First-principles data

amorphous In-Zn oxide (In:Zn = 1:3), O atom (neighbours Zn at 1.91 Å (which has 3 O), In at 2.11 Å (6 O), Zn at 2.13 Å (4 O), Zn at 2.18 Å (4 O); 2.73 Å from the defect) at an O vacancy (charge +2; the missing O was bonded to 4 Zn; nearest metals Zn at 1.5 Å, Zn at 1.9 Å, Zn at 2.8 Å, Zn at 2.9 Å and Zn at 3.0 Å), 1 eV broadening, energy scale calibrated to ZnO's measured peak / LAK with a full core hole on r2SCAN geometries (remark: such values missed their lab check; a learned potential made the glass; includes a lasting rearrangement of the glass) / onset of the O K-edge absorption (where the cross-section reaches 0.25 Mb) 531.72 eV / centroid of the O K-edge absorption (over 528 to 548 eV) 538.08 eV / peak energy of the O K-edge absorption (1st of 2 peaks) 534.1 eV / peak energy of the O K-edge absorption (2nd of 2 peaks) 544.2 eV
reaction AlH2(N(CH3)2)* → AlH(N(CH3)2)* + H* on Al/Cu-terminated θ-CuAl2(101) / harmonic transition-state theory on rev-vdW-DF2 (remark: this method missed its lab check on barriers) / log10 of the forward rate constant in s⁻¹ (200 °C) 9.7 / log10 of the forward rate constant in s⁻¹ (300 °C) 10.3 / log10 of the forward rate constant in s⁻¹ (400 °C) 10.8 / log10 of the backward rate constant in s⁻¹ (300 °C, per site at unit coverages) 10.2 / log10 of the reaction probability per collision from the gas (300 °C) 0.0
(0001) facet of LaF3, ligand transfer F* + SiFCl3 → Cl* + SiF2Cl2, which hands Cl to a top La atom (originally bonded to 9 F), surface unit cell of 1.33 nm² / ωB97M-V//r2SCAN+rVV10 (remark: r2SCAN+rVV10 missed its lab check on barriers; a lower path may exist; other bonds change too) / activation barrier (from the adsorbed state) 0.43 eV / transition-state energy (relative to the separated reactants) -0.38 eV / reverse barrier (from the adsorbed products) 0.84 eV
monoclinic ZrO2, niobium-strontium pair (NbZr–SrZr), charge 0, spin 1/2, about C1 symmetry, nucleus: Zr with 7 O at 1.98 to 2.49 Å, 2.1 Å from the atom with the most spin / r2SCAN on HSE06 geometries (remark: this charge is never the stable one; the isotropic part lacks core polarization; in a test radical the isotropic part was over 25% off the all-electron value) / axial ⁹¹Zr hyperfine coupling b (A∥ = a + 2b) -1.00 MHz
surface reaction SiCl2F_ads → SiCl2_ads + F_ads on Ti5Si3(0001), Si/Ti termination / RPBE//rev-vdW-DF2 (remark: the program warned about an electronic state; the barrier may be too low, as DFT didn't follow the whole path) / activation barrier from the adsorbed reactant 0.60 eV
reaction [Sn(H3SiO4)(H2O)4]⁺ ⇌ [Sn(H3SiO4)(OH)(H2O)2] + H2O + H⁺ in aqueous solution, ligand, in any protonation state: silicate / DLPNO-CCSD(T)/CBS//B3LYP-D4 plus ωB97M-V/SMD solvation with no outer waters and a literature proton hydration energy (remark: the same calculation in ωB97M-V/SMD missed its lab check; the method's mean absolute error on like measurements is 4.4 log units) / pKa at 25 °C 0.6
wurtzite GaN (P63mc), silver atom occupying a gallium lattice site (AgGa), charge -1, spin 1/2, about C3v symmetry, nucleus: N with 4 Ga at 1.96 Å, 5.35 Å from the atom with the most spin / HSE06 hybrid DFT / principal ¹⁴N hyperfine value (smallest in size) 4.45 MHz / principal ¹⁴N hyperfine value (middle in size) 4.45 MHz / principal ¹⁴N hyperfine value (largest in size) 5.76 MHz / core-polarization part of the isotropic ¹⁴N hyperfine coupling -0.25 MHz
Ga2O3 in the amorphous phase, Ga atom (bonded to 4 O; to 5 O without the defect; 3.44 Å from the defect) at interstitial H (charge +1; as a hydroxyl; nearest metals Ga at 2.4 Å, Ga at 2.4 Å, Ga at 2.8 Å, Ga at 3.0 Å and Ga at 3.3 Å) / LAK on r2SCAN geometries (remark: such values missed their lab check; a learned potential made the glass; the sign means little, as η is near 1) / quadrupole coupling C_Q of ⁷¹Ga -5.8 MHz
γ-InSe (R3m) doped with Cd on 2% of the In sites (3.4×10²⁰ cm⁻³), no SOC, bulk layered, periodic neutral dopants at the undoped r2SCAN+rVV10 lattice constants, 3m site beside 3 Se and 1 In, upper half of the layer in z / LAK on r2SCAN+rVV10 geometries (remark: the same calculation in HSE06 missed its lab check; another form is close in energy, and other methods may prefer it) / rise of the absorption edge (undoped host with as many holes in rigid bands) 0.460 eV / optical effective mass (undoped host with as many holes in rigid bands) 0.504 m_e / unscreened plasma energy (undoped host with as many holes in rigid bands) 0.964 eV
VN (P-6m2), vacancy-mediated migration of bismuth, V-site substitutional–vacancy pair, vacancy also on the V site / r2SCAN meta-GGA (remark: this method missed its lab check; a structure wasn't relaxed in its final electronic state) / activation energy of diffusion at a fixed vacancy concentration 1.87 eV
O vacancy near the interface of amorphous Al2O3 on cubic bixbyite In2O3(001), 0.0 Å into the a-Al2O3 from interface 2 / HSE06 hybrid DFT (remark: one site in one model; one charge is only metastable; a nearby site is lower; a lower state of another sort isn't counted; includes a wider rearrangement of the stack; a lower structure may be missing; this method missed its lab check) / transition level above valence band of bixbyite In2O3 (+2/+1) 3.08 eV
gaseous SnEtCl3, name: trichloro(ethyl)tin / G0W0@ωB97X-D3(BJ)//ωB97X-D3(BJ) / binding energy of occupied level 1 (counted from the highest, with levels of like energy grouped) 11.1 eV
hydroxylated α-Al2O3(0001), with 15.3 bridging OH per nm², C atom (in a molecule with no bond to the surface; bonded to 2 O and C) of intact adsorbed tBuCOOH, coverage 0.73 per nm² / HSE06 ΔSCF on r2SCAN+rVV10 geometries (remark: less sure, as electrons probably drifted into a level that the hole pulls down) / core-level C 1s binding energy (from the vacuum level of the adsorbate-free surface, calibrated to one measured line) 293.37 eV
ring-opening step cyclo[CCCH2CH2CH(O)CCHCH]* -> CHCHCCH(O)CH2CH2CC* on the Ir(100) surface / harmonic transition-state theory on RPBE//rev-vdW-DF2 / log10 of the forward rate constant in s⁻¹ (200 °C) 5.1 / log10 of the forward rate constant in s⁻¹ (300 °C) 6.6 / log10 of the forward rate constant in s⁻¹ (400 °C) 7.6 / log10 of the backward rate constant in s⁻¹ (300 °C) -1.6
transition state of the gas-phase ligand exchange Mo(N(CH3)2)4 + Si2H6 → MoH(N(CH3)2)3 + CH3N(CH3)SiH2SiH3, along the singlet reaction coordinate / ωB97X-D3(BJ) / magnitude of the imaginary frequency 82 cm-1 / Mo-Si distance (additional bond between the two reactants) 2.90 Å / Mo-Si Mayer bond order (additional bond between the two reactants) 0.20 / total Hirshfeld charge on the first reactant's atoms 0.24 e
HfO2 (Pca21), La on Hf's site next to a vacancy of O, charge 0, spin 1/2, on the O site with 3 Hf at a mean 2.10 Å, about C1 symmetry, nucleus: La with 7 O at 2.30 to 2.82 Å, part of the defect, 3.68 Å from the atom with the most spin / DD-PBE0 on HSE06 geometries (remark: the electron may be partly the host's own) / net spin on the atom (in its Voronoi cell) 0.205 electrons
ZrO2(-111) (monoclinic, fluorinated surface, 18.0 F/nm²), reaction Zr* + 4 F* + Sn(acac)2(g) → Zr vacancy + ZrF3(acac)(g) + SnF(acac)(g) at a top Zr atom (originally bonded to 6 F; already out on the surface, 6.4 Å from its lattice site), rebuilt surface geometry, in-plane cell area 1.33 nm² / HSE06-D3(BJ)//r2SCAN+rVV10 (remark: r2SCAN+rVV10 missed its lab check on which materials etch; the surface has many rebuilt forms, and lower ones may exist; the surface is metastable, as it has a lower form) / overall reaction energy per atom removed 2.00 eV
adsorbed PH3 on bare Re(0001), non-dissociative adsorption, θ = 0.95 nm⁻² / RPBE (remark: the same calculation in r2SCAN+rVV10 missed its lab check; at best metastable, as a reacted form is lower in r2SCAN+rVV10) / adsorption energy (negative if bound) -0.99 eV
α-cristobalite SiO2(101) surface with 4.9 single silanol groups per nm², band of the Si-O stretch of OH bonded to Si (mixed with the motion of the slab's own bonds; 2 modes per cell) at the reacting site before the step O-SiH2I* + H2O → O-SiH2(OH)* + HI (earlier: SiH2I2 binds at O-H and loses I as HI), 1.6 nm² supercell / rev-vdW-DF2 (remark: such values missed their lab check in r2SCAN+rVV10) / harmonic wavenumber (intensity-weighted mean) 921 cm-1
hexagonal La2O3, fluorine-zirconium pair (FO–ZrLa), charge -1, spin 1/2, on the O site with 6 La at a mean 2.73 Å, about C1 symmetry, nucleus: F with 5 La at 2.61 to 2.93 Å and 2 O at 2.94 to 2.98 Å, part of the defect, 2.77 Å from the atom with the most spin / PBEsol on HSE06 geometries (remark: the cell is far too small for this state; in a test radical the isotropic part was over 25% off the all-electron value) / isotropic ¹⁹F hyperfine coupling a 5.43 MHz / axial ¹⁹F hyperfine coupling b (A∥ = a + 2b) 0.66 MHz
the reaction AlH3(N(CH3)3)* → AlH3* + N(CH3)3* on Al/Ir-terminated IrAl(110) precovered with 9.8 F per nm², 1.02 nm² cell / harmonic transition-state theory on optB88-vdW//rev-vdW-DF2 (remark: the same calculation in rev-vdW-DF2 missed its lab check on clean surfaces' barriers; the layer has a lower arrangement that the search missed; the surface itself rearranges; counts from the reactant's rearranged layer; the search may have missed a lower arrangement of the layer; may include a further rebuilding of the surface; no saddle was found on the path; may be too fast, as any rise to the separated fragments isn't counted) / log10 of the reaction probability per collision from the gas (300 °C, if the layer doesn't block it) 0.0
Al2SbAs (P-4m2), yttrium atom occupying an aluminum lattice site (YAl), chemically ordered alloy, growth conditions giving the lowest formation energy, Δμ(Y) = -2.46 eV, Δμ(Al) = 0 eV with respect to elemental Y and Al / r2SCAN+rVV10 with HSE06 band edges (remark: not checked against measurements) / formation energy with Fermi level at valence band top (charge 0) 2.02 eV / formation energy with Fermi level in mid gap 2.02 eV
Ru2Al3 (I4/mmm), vacancy-mediated migration of lanthanum, Ru-site substitutional–vacancy pair, vacancy also on the Ru site / r2SCAN meta-GGA / Bader charge of La (at the transition state) 0.82 e / magnetic moment of La (at the transition state) 0 μB / relaxation volume (at the transition state) 25.7 Å³ / shortest La-Ru distance (at the transition state) 2.55 Å / shortest La-Al distance (at the transition state) 2.71 Å
hydroxylated bixbyite In2O3(111) (3.4 bridging OH per nm²) with adsorbed SiHCl3, non-dissociative adsorption, θ = 0.56 nm⁻² / rev-vdW-DF2//r2SCAN+rVV10 (remark: not checked against measurements) / adsorption energy (negative if bound) -1.14 eV
a-InGaO (In:Ga = 1:5), H atom (neighbours Ga at 1.59 Å (which has 4 O), Ga at 1.87 Å (4 O); nearest O at 2.28 and 2.57 Å) at an O vacancy holding one H (charge +1; as H on metal; the missing O was bonded to 3 Ga; nearest metals Ga at 1.8 Å, Ga at 2.0 Å, Ga at 2.1 Å, Ga at 3.1 Å and Ga at 3.6 Å) / HSE06 on r2SCAN geometries (remark: such values missed their lab check, which had only other elements; a learned potential made the glass) / quadrupole coupling C_Q of ²H 0.091 MHz / field-gradient asymmetry η 0.14
amorphous InGaZnO4 with 6.9 OH per nm², band of the bend of OH bonded to two Zn (the higher in wavenumber of 2 such; one mode per cell) at the reacting site before the step O-H* + Si(OEt)4 → O-Si(OEt)3* + EtOH, 1.2 nm² cell / r2SCAN+rVV10 (remark: not checked against measurements; one small patch, and a learned potential made the glass) / infrared intensity (per cell, field normal to the surface) 0.9 km/mol
the aqueous cleavage of the Ge-H bond of Ge(GeH3)3-H (a cluster model of germanium) by water (helped by NH3), 3 further explicit waters, etchant at 1 mol/L, direct path with no adduct / PBE0-D3(BJ)/SMD//B3LYP-D4 (remark: this method missed its lab check) / Gibbs energy of the reactant complex relative to the separated reactants (25 °C) 23.5 kJ/mol / Gibbs energy of the transition state relative to the separated reactants (Ge-O forms, Ge-H breaks and H transfer, 25 °C) 136.1 kJ/mol / Gibbs energy of the product complex relative to the separated reactants (25 °C) 32.6 kJ/mol
a-InGaZnO (In:Ga:Zn = 2:3:1), O atom (bonded to 1 In, 2 Ga and 1 Zn; to 2 In and 2 Zn without the defect; 2.87 Å from the defect) at interstitial H (charge -1; as H on metal; nearest metals Zn at 1.7 Å, Zn at 2.0 Å, In at 2.4 Å, In at 2.8 Å and Ga at 3.6 Å) / LAK on r2SCAN geometries (remark: such values missed their lab check; a learned potential made the glass; usually not the lowest form at this charge; includes a lasting rearrangement of the glass) / quadrupole coupling C_Q of ¹⁷O 3.76 MHz
SiCl3 adsorbate on Si-terminated Mo3Si(110) bearing 14.8 F atoms nm⁻², 1.35 nm² surface supercell / RPBE//rev-vdW-DF2 (remark: the same calculation in rev-vdW-DF2 missed its lab check on clean surfaces; the surface itself rearranges; the layer rearranges into a higher form than its reference, and a lower one may exist; the layer has a lower arrangement that the search missed; may include a further rebuilding of the surface) / formation energy (against HCl(g), SiH4(g) and H2(g)) -0.62 eV / change in adsorption energy from the clean surface (positive if weaker) 1.94 eV
Al-for-Ru substitution at the coincidence-type interphase boundary between (110)-oriented RuAl and (0001)-oriented Ti, substituting on the most compressed Ru site, one antisite atom per 1.26 nm², matched at 10:18 surface cells, rotated by 5.3°, Ti strained by -2.2% and -4.2% / r2SCAN meta-GGA (remark: not checked against measurements; an idealized interface, with no sites tried inside the Ti; a lower structure may exist; a lower, rearranged form isn't counted) / segregation energy from a substitutional site in bulk RuAl (negative if bound) 0.32 eV
insertion channel of the gas-phase SiF2 + ScBr3 reaction leading to Sc(SiBrF2)Br2 / r2SCAN-D4//ωB97X-D3(BJ) (remark: the same calculation in ωB97M-V missed its lab check on transition metals' reaction enthalpies; a species has a lower isomer; the bond is only partly broken in the product) / reaction enthalpy at 298 K -93.6 kJ/mol
TiAl3 (I4/mmm), interstitial Ar, Ar takes a site of Al and pushes that atom out, under 1 bar of Ar, if no compound forms / PBEsol on rescaled r2SCAN geometries (remark: not checked against measurements; the lowest interstitial has a host atom off its site, which may take a high barrier to reach; in the undisturbed crystal it would dissolve less, bind to vacancies much more strongly and perhaps move faster) / log10 of the solubility in Ar atoms per host atom (100 °C) -115.6 / log10 of the solubility in Ar atoms per host atom (400 °C) -66.9 / log10 of the solubility in Ar atoms per host atom (800 °C) -44.3